Computed values

According to DFT-PBEsol, a Cd-on-Ga substitution (site 1 of 6) in ordered GaP$_{0.5}$As$_{0.5}$ in P3m1, #156 (1 out of 18) has a cell parameter a of 3.910 angstrom, a c-axis lattice parameter of 19.53 angstrom, an average distance from the dopant site to its 4 nearest neighbors of 2.556 angstrom and a change in cell volume per atom of 0.940 %. At the SCAN level, face-centered cubic platinum shows a density of electronic states g(E) within roughly 0.4 eV on either side of the Fermi level of 1.391 states/eV per atom. At the PBEsol+D3(BJ) level, an atomically thin sheet of BiSbSeS$_2$ shows a VBM depth below vacuum of 5.8 eV. According to DFT-PBE, Zr$_3$SnC$_4$ in P-43m, #215 has a reciprocal of the direction-averaged inverse hole effective mass of 1.001 m₀, a ZrC–SnC mixing energy (F-43m endmembers as reference) of 78.15 meV/atom, a VRH shear modulus G of 40.07 GPa, a VRH-averaged elastic modulus E of 109.3 GPa and a max. Γ phonon freq. (computed cell) of 665.9 cm^-1. According to WC, the (100) surface plane of LiCuO$_2$ in C2/m, #12 (10.0 Å thick layer) has a surface formation energy of 0.4 J m-2. At the SevenNet-0 (machine-learned potential) level, a neutral Cu interstitial defect in α-elemental tin in Fd-3m, #227 (32-atom cell, chemical potentials of the pure elements) shows an E$_f$ of 0.8 eV. According to DFT-r2SCAN, Ba2TiNbO6 in P4/mmm has a density of electronic states g(E) within roughly 0.4 eV on either side of the Fermi level of 0.217 states/eV per atom. According to DFT-r2SCAN, a neutral Si vacancy defect (site 1 of 7) in ordered Sn$_{0.0625}$Si$_{0.4375}$Ge$_{0.5}$ in P1, #1 (32-atom cell, chemical potentials of the pure elements) (remark: doubtful: it includes the strain energy of another functional's geometry) has an E$_f$ of 3.0 eV.